DFT results

HSE predicts that Ca₂OS₅ (space group C2) (remark: doubtful: the cell and its end members may not have kept one structure) has a mixing enthalpy with respect to Aea2 CaO₃ and Aea2 CaS₃ of 60.47 meV/atom.
LDA predicts that CaO₂S (space group Aea2) (remark: doubtful: the cell and its end members may not have kept one structure) has a mixing enthalpy with respect to Aea2 CaO₃ and Aea2 CaS₃ of -552.7 meV/atom.